Calculated properties

| formula | symmetry | system | theory | remark | result |
|---|---|---|---|---|---|
| Ni2Ir4GaAl | P4/mmm | - | GGA-PBEsol | - | elastic stiffness c11 435.1 GPa; elastic stiffness c12 101.5 GPa; elastic stiffness c13 242.1 GPa; elastic stiffness c33 295.8 GPa; elastic stiffness c44 167.3 GPa; Hill-averaged Poisson ratio 0.355 |
| AgScSeTe | R3m | - | PET-OMat-S+D3(BJ) (machine-learned potential) | - | elastic stiffness c11 86.78 GPa; elastic stiffness c12 55.86 GPa; elastic stiffness c13 38.20 GPa; elastic stiffness c33 72.83 GPa; elastic stiffness c44 20.45 GPa |
| VCo2Pb | I4/mmm | on the lattice of VCo2Ge | HSE12s | doubtful: a label or description may not fit the structure that was computed | elastic stiffness c11 302.9 GPa; elastic stiffness c12 475.7 GPa |
| CrMn3 | Pm-3m | - | MACE-MPA-0 (machine-learned potential) | - | elastic stiffness c11 77.15 GPa; elastic stiffness c12 89.45 GPa; elastic stiffness c44 86.63 GPa |
| Mn2MoN | P-6m2 | - | SevenNet-0 (machine-learned potential) | - | elastic stiffness c11 317.7 GPa; elastic stiffness c12 344.4 GPa; elastic stiffness c13 186.0 GPa; elastic stiffness c33 358.1 GPa; elastic stiffness c44 5.14 GPa |
| USn | Pm-3m | - | rVV10 | doubtful: the cell is unstable against strain in DFT | elastic stiffness c11 57.02 GPa; elastic stiffness c12 80.94 GPa; elastic stiffness c44 41.49 GPa |
| AuCuGaAl | F-43m | - | PET-OMat-S (machine-learned potential) | doubtful: the cell is unstable against strain in DFT | elastic stiffness c11 71.82 GPa; elastic stiffness c12 106.7 GPa; elastic stiffness c44 -14.18 GPa |
| LaMoO4 | I41/a | - | PET-OMat-S (machine-learned potential) | - | elastic stiffness c11 150.8 GPa; elastic stiffness c12 125.0 GPa; elastic stiffness c13 68.45 GPa; elastic stiffness c33 141.3 GPa; elastic stiffness c44 31.96 GPa |
| InPbGaF6 | P312 | - | PET-MAD-S 1.6 (machine-learned potential) | - | elastic stiffness c11 52.20 GPa; elastic stiffness c12 68.85 GPa; elastic stiffness c13 20.33 GPa; elastic stiffness c33 20.86 GPa; elastic stiffness c44 6.46 GPa |
| CClP | I4mm | at 1.5 GPa | rVV10 | - | elastic stiffness c11 13.59 GPa; elastic stiffness c12 19.02 GPa; elastic stiffness c13 7.39 GPa; elastic stiffness c33 44.37 GPa; elastic stiffness c44 -3.95 GPa |
| SrSb2O4 | R-3m | - | rev-vdW-DF2 | doubtful: the cell is unstable against strain in DFT | elastic stiffness c11 102.7 GPa; elastic stiffness c12 94.29 GPa; elastic stiffness c13 16.71 GPa; elastic stiffness c33 41.44 GPa; elastic stiffness c44 -6.64 GPa |
| CoAl2 | I4/mmm | - | EAM (force field) | doubtful: it relaxed to a cell whose proportions differ from the given one's by over 8% | elastic stiffness c11 41.93 GPa; elastic stiffness c12 81.02 GPa; elastic stiffness c13 66.77 GPa; elastic stiffness c33 152.9 GPa; elastic stiffness c44 35.65 GPa |
| MnAl | Pm-3m | - | PET-OMat-S (machine-learned potential) | doubtful: the cell is unstable against strain in DFT | elastic stiffness c11 149.1 GPa; elastic stiffness c12 149.4 GPa; elastic stiffness c44 118.5 GPa |
| Ag6Sn | R-3m | - | GFN1-xTB (tight binding) | - | elastic stiffness c11 174.4 GPa; elastic stiffness c12 111.1 GPa; elastic stiffness c13 88.66 GPa; elastic stiffness c33 193.1 GPa; elastic stiffness c44 4.01 GPa |
| Cr2CoGe | P4/mmm | - | r²SCAN | doubtful: the cell is unstable against strain in DFT | elastic stiffness c11 246.9 GPa; elastic stiffness c12 297.2 GPa; elastic stiffness c13 180.5 GPa; elastic stiffness c33 365.2 GPa; elastic stiffness c44 117.6 GPa |
| KCuF6 | R-3 | - | LDA | - | elastic stiffness c11 73.30 GPa; elastic stiffness c12 43.97 GPa; elastic stiffness c13 24.87 GPa; elastic stiffness c33 91.12 GPa; elastic stiffness c44 3.41 GPa |